Computed values

- *AlCl3 + *RhCl3 → *AlCl4 + *RhCl2 on the mixed Al/Rh-terminated RhAl(110) surface: rev-vdW-DF2 (remark: this method missed its lab check; close to its periodic image, so may depend on the cell's size; an earlier saddle may be higher; further bonds break past the saddle) E_act vs. separately adsorbed reactants 0.00 eV